Computed values

With GGA-PBEsol, we obtain for the band of the rock of CH3 bonded to C (the 2nd highest in wavenumber of 3 such; one mode per cell) at the reacting site after the step AlMe2(OiPr) → AlMe(OiPr)* + Me* on bare Mo(110) (1.1 nm² cell) (remark: not checked against measurements; the product may have lower forms) an IR intensity per cell with the field normal to the surface of 1.3 km/mol. With ωB97M-V/C-PCM//B3LYP-D4, we obtain for aqueous-phase rupture of the Si–O linkage by the HF/H3O⁺ pair in zirconium silicate modeled as the cluster SiF3-OZr(OH)3 (3 extra explicit H2O, [preassociated etchant] = 1 M, associative mechanism) (remark: this method missed its lab check; the change with temperature is unreliable; the metal has fewer neighbors than in many solids, so may react far more easily than its film; the metal may hold too few waters; forms with a further bridge, which can be much lower, were left out) a log10 of the Eyring rate constant per bond (s⁻¹) at 80 °C and 1 M preassociated etchant of 7.5. With BEEF-vdW on rescaled rev-vdW-DF2 geometries, we obtain for subsurface interstitial O under the stepped Ru(10-15) surface (the most weakly bound atom of an adsorbed layer of 4.9 O atoms/nm² (5 per cell), with the others left on the surface, most stable site 2.15 to 4.3 Å deep) (remark: the same calculation in rev-vdW-DF2 missed its lab check on pure metals) an energy with respect to surface-adsorbed O of 3.70 eV. Calculations on an O atom (of a hydroxyl; neighbours Ga at 1.95 Å (which has 5 O), In at 2.12 Å (6 O); H at 0.982 Å; 0.98 Å from the defect) at interstitial H (charge +1; as a hydroxyl; nearest metals Ga at 2.3 Å, Ga at 2.6 Å, In at 2.8 Å, Zn at 2.9 Å and In at 3.0 Å) in amorphous InGaZnO4 generated with a cooling rate of 3 K/ps with HSE06 ΔSCF on r²SCAN geometries (remark: a learned potential made the glass; includes a lasting rearrangement of the glass; without the cell's charged background, about 0.2 eV higher per unit of positive charge) yield a ΔBE(O 1s) relative to the O mean in the defect-free film of 0.76 eV.